DFT (LDA) run on ScBiSe2Te, sheet, two layers, parallel, Te over a deeper Se (remark: doubtful) finished: electron affinity χ = 6.4 eV
DFT (LDA) run on Sb2SeTe2, sheet, two layers, turned 180°, Se over Sb (remark: doubtful) finished: electron affinity χ = 4.4 eV
HSE06@PBE run on WSSe, two-dimensional crystal, two layers, parallel, Se over W (remark: doubtful) finished: electron affinity χ = 4.4 eV
HSE06@PBE run on PtS2, two-dimensional crystal finished: electron affinity χ = 4.3 eV
HSE06@PBE run on ordered GaSe0.5S0.5, two-dimensional crystal (remark: doubtful) finished: electron affinity χ = 3.3 eV
DFT (LDA) run on SnSSe, two-dimensional crystal (remark: doubtful) finished: electron affinity χ = 5.5 eV
HSE06@PBE run on GaSe, two-dimensional crystal, two layers, turned 180°, Se over Se finished: electron affinity χ = 3.6 eV
WC run on MoS2, two-dimensional crystal, two layers, parallel, S over Mo (remark: doubtful) finished: electron affinity χ = 4.3 eV
DFT (LDA) run on ZrNBr, two-dimensional crystal, two layers, turned 180°, Br over Br finished: electron affinity χ = 5.0 eV
PBE+D3(BJ) run on BiInSeTe2, sheet, two layers, turned 180°, Te over Se (remark: doubtful) finished: electron affinity χ = 5.1 eV
PBE0@PBE run on WO2, sheet finished: electron affinity χ = 4.2 eV
PBE+D3(BJ) run on BiSbSe2Te, two-dimensional crystal, two layers, turned 180°, Se over Se finished: electron affinity χ = 4.7 eV
DFT-PBEsol run on WTe2, two-dimensional crystal, two layers, turned 180°, Te over a hollow finished: electron affinity χ = 3.6 eV
DFT-r2SCAN run on Bi2Se2Te, sheet finished: electron affinity χ = 4.7 eV
PBE+D3 run on ordered GaTe0.5Se0.5, two-dimensional crystal, two layers, parallel, Se over a hollow (remark: doubtful) finished: electron affinity χ = 3.6 eV
PBE+D3(BJ) run on ScSbSeTe2, two-dimensional crystal (remark: doubtful) finished: electron affinity χ = 4.6 eV
DFT (LDA) run on ordered In0.5Ga0.5S, two-dimensional crystal, two layers, parallel, S over a hollow (remark: doubtful) finished: electron affinity χ = 4.6 eV
r2SCAN+rVV10 run on ScSbTe3, sheet, two layers, turned 180°, Te over Sb (remark: doubtful) finished: electron affinity χ = 3.5 eV
PBEsol+D3 run on SbGaSe2Te, two-dimensional crystal (remark: doubtful) finished: electron affinity χ = 4.2 eV
WC run on SnBiSbTe4, two-dimensional crystal finished: electron affinity χ = 4.4 eV
HSE06@PBE run on MoSeTe, two-dimensional crystal, two layers, parallel, Te over Se (remark: doubtful) finished: electron affinity χ = 4.4 eV
vdW-DF-cx run on AsSbSe2Te, two-dimensional crystal, two layers, parallel, Se over Se (remark: doubtful) finished: electron affinity χ = 5.0 eV
DFT-r2SCAN run on WSTe, sheet, two layers, parallel, S over Te (remark: doubtful) finished: electron affinity χ = 3.0 eV
rev-vdW-DF2 run on Si3H, two-dimensional crystal, two layers, turned 180°, H over H finished: electron affinity χ = 3.9 eV